Simulation summary

Crystal; Symmetry; System; Theory; Remark; Result
cubic ordered Mg₀.₂₅Zn₀.₇₅Se; P4̄3m, No. 215; neutral zinc-site vacancy, 32-atom cell, from the pure elements; LDA; doubtful: it includes the strain energy of another functional's geometry; ΔEf 3.65 eV
rhombohedral ordered Ga₀.₇₅Al₀.₂₅As; R3m, No. 160; lead dopant on an aluminum site (site 2 of 2), 1 in 6; r²SCAN+rVV10; doubtful: it includes the strain energy of another functional's geometry; energy of substitution 2.35 eV
orthorhombic PdIrGe₂(100); Pmn2₁, No. 31; 10.9 Å film; r²SCAN+SOC; -; WF 4.70 eV
tetragonal Al₂NbTa₂; P4/mbm, No. 127; -; TM; -; DOS near EF (about ±0.2 eV) 0.338 states/eV per atom
rhombohedral ZnAg₂La; R3̄m, No. 166; neutral zinc-site vacancy, 32-atom cell; r²SCAN; -; "mean radial displacement of the defect's first coordination shell (positive outward) -0.031 Å; largest host-atom relaxation distance 0.077 Å"
cubic AlCo₂Zr(110); Fm3̄m, No. 225; 6.4 Å film; EAM (force field); -; γ_surf 1.70 J/m2
tetragonal GaCuPt₂Sr; I4̄m2, No. 119; cadmium dopant on a copper site, 1 in 5; r²SCAN+D3(BJ)+SOC; -; DOS near EF (about ±0.4 eV) 0.418 states/eV per atom
tetragonal HfYSb; P4/nmm, No. 129; -; GGA-PBEsol; -; enthalpy of formation -0.81 eV atom⁻¹
monoclinic Ga₄Al₂Pd₃Ru₃; C2/m, No. 12; -; PET-OMAD-S (machine-learned potential); -; mean atomic volume 13.7 Å³ per atom
monoclinic Rh₂Nb₂AsP; P2₁/m, No. 11; -; r²SCAN; -; bulk modulus B 223 GPa
hexagonal AuHf₆As₂; P6̄2m, No. 189; -; r²SCAN; -; "lattice constant a 7.453 Å; c-axis lattice parameter 3.683 Å; volumetric mass density 13.29 g/cm3; average nearest-neighbor distance 2.783 Å; minimum interatomic distance 2.688 Å"
orthorhombic GaZn₃Cu(010); Cmcm, No. 63; 11.5 Å film; LDA; doubtful: it includes the strain energy of another functional's geometry; γ_surf 1.60 J/m2